DFT results

Formula  Symmetry  Functional  Result
Mn6RuRh  P4/mmm  DFT-r2SCAN  nearest neighbours (Mn–Mn) 2.66 Å; nearest neighbours (Mn–Rh) 2.66 Å; nearest neighbours (Mn–Ru) 2.66 Å
GeBr3Cl  Pmn21  r²SCAN+rVV10  mean electron effective mass 2.20 electron masses